* TiSn3S4Te4 (C2, monoclinic), vanadium atom occupying a tin lattice site (next to 2 S and 4 Te), substitution level 1/6: rev-vdW-DF2 (remark: doubtful: it includes the strain energy of another functional's geometry) substitution energy E_sub -1.40 eV
* intermetallic Y6Ru5Ag, thin film exposing the (001) face, approximately 7 Å thick, {110} in cubic notation: HSE06 average DOS within approximately ±0.2 eV of the Fermi level 0.646 states/eV per atom